First-principles data

According to r2SCAN, AuWTi2 (space group P4/mmm, tetragonal) has a field gradient Vzz (Ti) of 1.55 ×10²¹ V/m², a field gradient's asymmetry (Ti) of 0.00, a quadrupole coupling size (Ti) of 9.24 MHz, a highest NQR line (Ti) of 1.98 MHz, a field gradient Vzz (W) of 25.9 ×10²¹ V/m² and a field gradient's asymmetry (W) of 0.00.